Computed values

[PBEsol] Ba₂Ag₃PdZn₄ [C222] (remark: doubtful: a label or description may not fit the structure that was computed): mixing energy relative to BaAg₂Zn₂ and BaPd₂Zn₂ in the I4/mmm structure = 5.720 meV atom⁻¹